{"compound": "AgSAsO", "space_group": "P21", "system": "neutral Ag vacancy (site 2 of 2), 32-atom cell, from the pure elements", "method": "rVV10", "remark": "doubtful: it includes the strain energy of another functional's geometry", "formation enthalpy [eV]": 0.7}
{"compound": "Pt4SSe7", "space_group": "P3m1", "system": "H_i (q = 0), 36-atom host supercell, chemical potentials taken from the elemental phases", "method": "rVV10", "formation enthalpy [eV]": 0.6}
{"compound": "VBr2", "space_group": "P-3m1", "system": "Br_i (q = 0), 27-atom supercell, V-rich conditions", "method": "SevenNet-0+D3(BJ) (machine-learned potential)", "remark": "not the ground state", "formation enthalpy [eV]": 2.4}
{"compound": "GaPtV", "space_group": "Cmcm", "system": "Vac_Pt (q = 0), 24-atom host supercell, chemical potentials taken from the elemental phases", "method": "PBEsol", "formation enthalpy [eV]": 1.9}
{"compound": "TaWCr2", "space_group": "P4/mmm", "system": "neutral N interstitial, 32-atom cell, from the pure elements", "method": "r2SCAN+rVV10", "formation enthalpy [eV]": -1.2}
{"compound": "Sn2CdBeAs4", "space_group": "I-42m", "system": "V_Be (q = 0), 32-atom host supercell, chemical potentials taken from the elemental phases", "method": "SCAN", "remark": "doubtful: it includes the strain energy of another functional's geometry", "formation enthalpy [eV]": 2.2}
{"compound": "SnCdPb2Te4", "space_group": "R3m", "system": "Cd_Te (q = 0) (next to 3 Cd and 3 Pb), 32-atom host supercell, chemical potentials taken from the elemental phases", "method": "r2SCAN", "formation enthalpy [eV]": 2.1}
{"compound": "AlGa6YN8", "space_group": "P-42m", "system": "Al_Ga (q = 0) (site 1 of 3), 32-atom host supercell, chemical potentials taken from the elemental phases", "method": "PET-MAD-S 1.6 (machine-learned potential)", "formation enthalpy [eV]": -1.9}
{"compound": "Y3RhZn2", "space_group": "P4/mmm", "system": "neutral Zn-on-Y antisite (14-fold site), 24-atom cell, from the pure elements", "method": "PBEsol", "formation enthalpy [eV]": 1.1}
{"compound": "Hf2PbSrO6", "space_group": "Imm2", "system": "V_O (q = 0) (site 2 of 3), 30-atom host supercell, chemical potentials taken from the elemental phases", "method": "HSE06", "formation enthalpy [eV]": 5.9}
{"compound": "Ni3VZr2", "space_group": "R-3m", "system": "Ni_V (q = 0), 24-atom host supercell, chemical potentials taken from the elemental phases", "method": "r2SCAN", "formation enthalpy [eV]": -0.8}
{"compound": "CoHfSi", "space_group": "Pnma", "system": "Co_Si (q = 0), 24-atom host supercell, chemical potentials taken from the elemental phases", "method": "r2SCAN", "formation enthalpy [eV]": 2.5}
{"compound": "PdRb2F5", "space_group": "P4/mmm", "system": "V_F (q = 0) (6-fold site), 32-atom host supercell, chemical potentials taken from the elemental phases", "method": "r2SCAN", "formation enthalpy [eV]": 2.7}
{"compound": "W4STe7", "space_group": "Pm", "system": "W_i (q = 0), 24-atom host supercell, chemical potentials taken from the elemental phases", "method": "r2SCAN+rVV10", "formation enthalpy [eV]": 3.9}
{"compound": "Nb6O", "space_group": "C2/m", "system": "V_Nb (q = 0) (site 2 of 2), 28-atom supercell, Nb-rich conditions", "method": "PET-OMat-S (machine-learned potential)", "formation enthalpy [eV]": 2.5}
{"compound": "IrGeP", "space_group": "Pmn21", "system": "Ge_Ir (q = 0), 24-atom host supercell, chemical potentials taken from the elemental phases", "method": "MACE-MPA-0 (machine-learned potential)", "formation enthalpy [eV]": 2.2}